Task: estimate the RPBE ΔSCF on r2SCAN+rVV10 geometries result for a Ge atom (bonded to 4 Cl, and to O of the surface) of intact adsorbed GeCl4 on Ir(111) surface with a 1/4 ML (2×2) oxygen overlayer in fcc hollow sites (coverage 0.98 per nm²) (remark: not checked against measurements; a 3p hole stands in for the 3d one; at best metastable, as a reacted form is lower).
Answer: XPS chemical shift of Ge 3d5/2 vs. Ge bonded to 4 Cl in GeCl4(g) (adsorbate-free surface work function added) -3.03 eV

Task: estimate the RPBE + Boltzmann transport result for CaIn4Ni (Cmcm, #63) (remark: the same calculation in r2SCAN missed its lab check).
Answer: phonon-limited electron mean free path at 295 K along the a axis, calculated as ρλ divided by the phonon-limited resistivity 10.6 nm, EMFP at 295 K, ∥ b (ρλ product / phonon-limited resistivity) 8.96 nm, EMFP at 295 K, ∥ c (ρλ product / phonon-limited resistivity) 9.28 nm, a-axis electron mean free path at 295 K (current-weighted average) 11.2 nm, current-weighted average electronic mean free path in the b direction at 295 K 9.60 nm and current-weighted average electronic mean free path in the c direction at 295 K 10.2 nm

Task: estimate the r2SCAN+rVV10 result for the reaction AlCl3 → AlCl2* + Cl* (dissociative adsorption) on bare Ta(110) (1.23 nm² cell) (remark: other bonds change too).
Answer: zero-point energy correction to the reaction energy from the separated reactants to the product 0.00 eV

Q: What does HSE06 on r2SCAN geometries give for an In atom (neighbours O at 2.07, 2.10, 2.13, 2.22 and 2.23 Å; nearest metal Ga at 2.89 Å; 2.35 Å from the defect) at an O vacancy (charge +1; the missing O was bonded to 2 In and 1 Ga; nearest metals Ga at 1.7 Å, In at 2.3 Å, In at 2.4 Å, In at 3.1 Å and Ga at 3.5 Å) in amorphous In-Ga oxide (In:Ga = 3:1) (remark: a learned potential made the glass; this form is never the stable one in HSE06)?
A: The s-orbital spin population in the atom's PAW sphere is 0.005 electrons, the p-orbital spin population in the atom's PAW sphere is 0.008 electrons and the d-orbital spin population in the atom's PAW sphere is 0.006 electrons.

Q: What does RPBE give for the S_Ge-S_Ge associate in diamond-cubic Ge (at the measured lattice, charge +2, D3d symmetry, local vibrational mode: the 2nd highest of 2, 2-fold degenerate)?
A: The ω_harm (64-site cell, 1 k-point) is 303 cm^-1.

Q: What does DFT (r2SCAN) give for an In atom (with a share of the trapped electrons; neighbours O at 2.11, 2.17, 2.21 and 2.54 Å; nearest metal Zn at 2.73 Å; 1.75 Å from the defect) at an O vacancy with one H 3.2 Å away (charge -1; as H on metal; the missing O was bonded to 3 In and 1 Ga; the metals nearest to the vacant site are Zn at 1.4 Å, In at 1.8 Å, In at 2.3 Å, Ga at 3.0 Å and Ga at 3.5 Å) in a-InGaZnO4 at a low density of 5.53 g/cm³ (remark: a learned potential made the glass; metals trap two of the electrons, and in HSE06 such forms are almost never as stable as charge +1; includes a lasting rearrangement of the glass)?
A: The excess s-electron population in the atomic sphere over that of the same atom in the absence of the defect is 0.13.

Q: What does transition-state theory with Eckart tunneling on ωB97M-V//ωB97X-D3(BJ) give for the gas-phase protolysis MoOCl2F2 + HF → MoOClF3 + HCl (remark: this method missed its lab check on rates)?
A: The log10 of the high-pressure-limit rate constant (cm³ molecule⁻¹ s⁻¹) at 100 °C is -16.7, the log10 of the high-pressure-limit rate constant (cm³ molecule⁻¹ s⁻¹) at 200 °C is -16.0, the log10 of the high-pressure-limit rate constant (cm³ molecule⁻¹ s⁻¹) at 300 °C is -15.5 and the log10 of the high-pressure-limit rate constant (cm³ molecule⁻¹ s⁻¹) at 400 °C is -15.1.

Q: What does PBEsol on r2SCAN+rVV10 geometries give for a shorted capacitor of polar (Pca21) Hf0.5Zr0.5O2 (001) on Ti-ended TiN(111) and under Ta(110) (8 cation planes thick, ordered alloy, rock-salt TiN and bcc Ta strained to fit the film, abrupt single-domain model, polarization counted from cubic fluorite, polarized toward the top interface) (remark: the same calculation in HSE06 missed its lab check)?
A: The n-type Schottky barrier with polarisation pointing away from the interface is 0.81 eV, the electron injection barrier at the electrode to which the polarization points is 1.47 eV, the Schottky barrier for holes ΦBp (P away from the contact) is 3.25 eV and the Schottky barrier for holes ΦBp (P toward the contact) is 2.59 eV.

Q: What does HSE06 on r2SCAN+rVV10 geometries give for an α-In2Se3-type monolayer of Al2Se3 (uniform polarization reversal at fixed lattice) (remark: not checked against measurements; not at this method's own saddle)?
A: The polarisation reversal barrier is 139.08 meV per 5-atom cell.

Task: estimate the hybrid DFT (HSE06) result for Mg on In's site in bixbyite In2O3 (Ia-3) (on the In site with 6 O neighbours at a mean 2.19 Å, net spin 1 μB at charge 0 and 0 μB at charge -1, in a metastable form at charge -1) (remark: the same atoms are lower as another defect).
Answer: acceptor ionization energy (0/-1) 0.80 eV and transition level ε(0/-1) measured down from the CBM 1.80 eV

Task: estimate the optB88-vdW//rev-vdW-DF2 result for the reaction TiCpCl3* → Ti(cyclo[CCHCHCHCH])Cl3* + H* on Al-terminated Al3Ti(110) precovered with 17.1 H per nm² (1.4 nm² cell) (remark: the same calculation in rev-vdW-DF2 missed its lab check on clean surfaces' barriers; the surface itself rearranges; the layer rearranges into a higher form than its reference, and a lower one may exist; the search may have missed a lower arrangement of the layer; any barrier to entering the layer is left out).
Answer: TS energy vs. gas-phase reactant -0.02 eV

Task: estimate the DFT (r2SCAN) result for an O atom (of a hydroxyl; neighbours Ga at 1.88 Å (which has 4 O), In at 2.21 Å (5 O); H at 0.975 Å; 0.97 Å from the defect) at interstitial H (charge -1; as a hydroxyl; nearest metals Ga at 2.4 Å, Ga at 2.5 Å, Ga at 2.8 Å, In at 2.9 Å and In at 3.2 Å) in a-InGaO (In:Ga = 1:2) (remark: not checked against measurements; a learned potential made the glass; metals trap two of the electrons, and in HSE06 such forms are almost never as stable as charge +1; includes a lasting rearrangement of the glass; without the cell's charged background, about 0.2 eV higher per unit of positive charge; with the core hole its sign may differ).
Answer: initial-state chemical shift of the O 1s binding energy from its mean in the defect-free film 0.59 eV and ΔEB(O 1s, initial state) with respect to the same site in the defect-free cell 0.62 eV

Task: estimate the DD-PBE0 on HSE06 geometries result for Sc on Ga's site next to a vacancy of Ga in wurtzite GaN (P63mc) (charge 0, spin 3/2, about Cs symmetry, nucleus: Ga with 4 N at 1.93 to 1.95 Å, 1.93 Å from the atom with the most spin, mean of 2 alike).
Answer: e²qQ/h for ⁶⁹Ga 10.6 MHz and Voronoi spin population of the atom -0.005 electrons

Q: What does optB88-vdW//rev-vdW-DF2 give for CH3CCH on Rh(100) (remark: the same calculation in rev-vdW-DF2 missed its lab check)?
A: The binding energy to the surface (negative if bound) is -3.17 eV and the formation energy (reference species: CH4(g), H2(g)) is 1.59 eV.

Task: estimate the HSE06 on r2SCAN geometries result for W interstitial in a-Zr2Al2O7 (Fermi level at mid-gap) (remark: not checked against measurements; a learned potential made the glass).
Answer: charge state with the lowest formation energy 5 e

Task: estimate the DFT (r2SCAN) result for an O atom (bonded to 3 Ga; 2.96 Å from the defect) at an O vacancy with one H 2.5 Å away (charge +1; as H on metal; the missing O was bonded to 3 Ga; the metals nearest to the vacant site are Ga at 1.8 Å, Ga at 2.2 Å, Ga at 2.3 Å, Zn at 2.8 Å and Ga at 3.1 Å) in amorphous In-Ga-Zn-O (In:Ga:Zn = 1:4:1) (remark: such values missed their lab check; a learned potential made the glass).
Answer: ¹⁷O C_Q 6.34 MHz and quadrupolar asymmetry parameter ηQ 0.45

Q: What does DFT (r2SCAN) give for interstitial H near the interface of amorphous Al2O3 on ZnO(11-20) (5.5 Å into the ZnO from interface 1, bonded to 1 O at charge +1, bonded to 3 Zn at charge -1) (remark: one site in one model; a metastable level in HSE06; the same calculation in HSE06 missed its lab check)?
A: The E(0/-1) − EV, with EV of ZnO is 1.18 eV.

Q: What does r2SCAN+rVV10 give for MeOH adsorbed on α-cristobalite SiO2(101) with 4.9 OCH3 per nm² (coverage 0.61 per nm², intact) (remark: distant slab atoms move, so it may depend on the cell's size)?
A: The deformation energy of the substrate is 0.07 eV, the deformation energy of the adsorbate is 0.00 eV, the adsorbate-slab interaction energy, excluding deformation energies is -0.57 eV, the nonlocal vdW term of the adsorption energy is -0.20 eV, the zero-point energy change upon adsorption (ΔZPE) is 0.05 eV and the highest harmonic ν̃ of the adsorbate is 3735 cm^-1.

Task: estimate the DFT (r2SCAN) result for a Zn atom (bonded to 4 O; 3.87 Å from the defect) at interstitial H (charge -1; as a hydroxyl; nearest metals Ga at 2.2 Å, Zn at 2.4 Å, Zn at 2.5 Å, Ga at 2.5 Å and Zn at 2.6 Å) in amorphous In-Ga-Zn-O (In:Ga:Zn = 1:2:1) (remark: not checked against measurements; a learned potential made the glass; metals trap two of the electrons, and in HSE06 such forms are almost never as stable as charge +1; includes a lasting rearrangement of the glass; without the cell's charged background, about 0.2 eV higher per unit of positive charge; with the core hole its sign may differ).
Answer: initial-state chemical shift of the Zn 1s binding energy from its mean in the defect-free film -0.28 eV and ΔEB(Zn 1s, initial state) with respect to the same site in the defect-free cell -0.16 eV

Task: estimate the r2SCAN+rVV10 result for In_6 on bare Si(100)-p(2×2) featuring buckled surface dimers, no passivation (lowest flat-lying form) (remark: the flat form isn't level).
Answer: shortest In-In distance in the cluster 2.89 Å, shortest adsorbate–Si(surface) distance 2.67 Å, cluster net spin magnetic moment from Hirshfeld analysis 0.0 μB and adhesion energy relative to the free cluster frozen in its supported geometry (positive = bound) 11.25 eV

Q: What does r2SCAN+rVV10//rev-vdW-DF2 give for Al(CH3)2 adsorbed on the CH2CHCH2-precovered (3.2 nm⁻²), Al/Ni-terminated NiAl(110) surface (0.94 nm² cell) (remark: the same calculation in rev-vdW-DF2 missed its lab check on clean surfaces)?
A: The formation energy, ΔE_form, using solid Al, CH4 gas and H2 gas as references is 0.35 eV and the change in adsorption energy relative to the clean surface (positive = weaker binding) is 0.17 eV.

Q: What does optB88-vdW//rev-vdW-DF2 give for the reaction SiH2I2* → SiH2I* + I* on Si-terminated tetragonal MoSi2(112) precovered with 2.4 (CH3)3CN per nm² (1.65 nm² cell) (remark: not checked against measurements)?
A: The ΔE_rxn (species adsorbed separately) is -1.03 eV.

Task: estimate the r2SCAN+rVV10 result for the reaction W-O + NH3 → W-NH2 + H-O of one molecule with one W-O bond in glassy WO3 (at one 1.7 Å bond picked as typical, with the attacked W bonded to 5 O, and the leaving O to 1 W, at the transition state) (remark: a learned potential made the glass; its cells are open ones, with large voids; the attacked bond doesn't fully break).
Answer: imaginary normal-mode frequency with the remainder of the glass matrix immobilized 927 cm^-1, leaving-group distance d(W–O_lg) at the attacked W 1.83 Å, distance from the molecule-derived N to the attacked W site 2.17 Å, distance between the attacking molecule's nitrogen and the transferring hydrogen 1.51 Å and distance between the leaving O and the transferred H 1.09 Å

Q: What does r2SCAN+rVV10//rev-vdW-DF2 give for the reaction SiH3N(CH3)2* → N(CH3)2* + SiH3* on Ru/Si-terminated CsCl-type RuSi(110) precovered with 7.2 Cl per nm² (0.97 nm² cell) (remark: the same calculation in rev-vdW-DF2 missed its lab check on clean surfaces' barriers; the barrier may be too high, as the path starts above the reactants' lowest state; the layer rearranges into a higher form than its reference, and a lower one may exist; only an estimate, as no saddle converged)?
A: The TS energy vs. gas-phase reactant is 1.62 eV and the difference in gas-referenced transition-state energy between the covered and clean surfaces (covered − clean) is 2.80 eV.

Task: estimate the DFT (r2SCAN) result for AsIn (F-43m, #216) (in tension along [210], other stresses relaxed).
Answer: elastic strain energy per atom under a tensile strain of 26.2% 283.1 meV/atom and elastic strain energy per atom under a tensile strain of 27.5% 300.2 meV/atom

Q: What does HSE06 ΔSCF on r2SCAN geometries give for a hydroxyl's O at interstitial H (charge -1; with two electrons trapped on metals) in a-InGaO (In:Ga = 1:5) (remark: a learned potential made the glass; without the cell's charged background, about 0.2 eV higher per unit of positive charge; some sites may ionize in a larger cell; some sites aren't minima in HSE06; most sites include a lasting rearrangement of the glass; most sites are probably less stable than at charge +1)?
A: The O 1s core-level shift (CLS) averaged over 33 sites and referenced to the mean O binding energy in the defect-free film is 0.82 eV, the lowest of 33 site-resolved oxygen 1s binding-energy shifts, with the oxygen mean in the defect-free film taken as zero is 0.14 eV, the O 1s binding energy minus its mean over O atoms in the defect-free film, highest of 33 sites is 1.97 eV, the mean O 1s core-level binding-energy shift over the 11 sites bonded to 2 Ga (relative to the O mean in the defect-free film) is 0.96 eV, the mean O 1s core-level binding-energy shift over the 4 sites bonded to 3 Ga (relative to the O mean in the defect-free film) is 1.16 eV and the O 1s core-level binding energy shift relative to the O average in the defect-free film, averaged over the 12 sites bonded to 1 In and 1 Ga is 0.61 eV.

Task: estimate the r2SCAN+rVV10//rev-vdW-DF2 result for solid-phase Fe3(CO)9Te2 (molecular crystal, space group P-1, 2 formula units per primitive cell) (remark: the same calculation in rev-vdW-DF2 missed its lab check on differences between like compounds; melting and decomposition are ignored).
Answer: log10(p_vap/Pa) at 25 °C -3.8, log10(p_vap/Pa) at 50 °C -2.1, log10(p_vap/Pa) at 100 °C 0.6, log10(p_vap/Pa) at 150 °C 2.6 and sublimation point at 1 Torr 411 K

Q: What does r2SCAN+rVV10 give for the etch step *InF + HF(g) → *InF-F + H (on 1 As) (HF splitting its H-F bond; once the site has reacted with 1 HF) on clean In0.5Ga0.5As(110) surface (1.46 nm² cell) (remark: the alloy is an ordered stand-in; the saddle covers only a later part of the step; charges from the smooth valence density)?
A: The net Bader charge on the atoms originating from the gas at the transition state is -0.48 e.

Task: estimate the DFT (r2SCAN) result for the H_i-V_Te associate in zinc-blende CdTe (F-43m, #216) (charge +1, C2v symmetry).
Answer: H–Cd separation averaged over 2 neighbours of the defect's hydrogen atom (64-site supercell, single-k-point sampling) 1.943 Å and total spin magnetic moment 0 μB

Q: What does r2SCAN+rVV10 give for a surface N atom (bonded to 4 Si; 1.9 Å below the adsorbate-free surface's top heavy atom) beside intact adsorbed aniline on clean β-Si3N4(10-10) surface (coverage 0.76 per nm²) (remark: at best metastable, as a reacted form is lower; a bond of the surface opens)?
A: The smallest bond length d(N–Si) is 1.85 Å and the distance from N to its farthest bonded Si neighbor is 2.06 Å.

Task: estimate the DFT (PBEsol) result for polar orthorhombic (Pca21) HfO2 with Sc on 12.5% of the cation sites and W on 6.25% of the cation sites (stress-free, one quasi-random Hf26Sc4W2O64 cell, uniform polarization reversal with the polar and spacer layers swapping roles) (remark: not checked against measurements).
Answer: total energy change on polarization reversal with the dopant configuration frozen -0.1 meV per formula unit and half of the polarisation reversal 2P_s along the c-axis 50.3 μC cm⁻²

Task: estimate the r2SCAN-D4/SMD//B3LYP-D4 result for the aqueous cleavage of the Si-O bond of Si(OSi(OH)3)2(OH)-OSi(OH)3 (a cluster model of SiO2) by water (helped by H3PO4) (3 further explicit waters, etchant at 1 mol/L, associative path) (remark: this method missed its lab check; the change with temperature is unreliable).
Answer: log10 of the reaction rate per bond in 1/s from the Eyring equation at 80 °C with 1 M etchant 0.3 and log10 of the reaction rate per bond in 1/s from the Eyring equation at 160 °C with 1 M etchant 0.2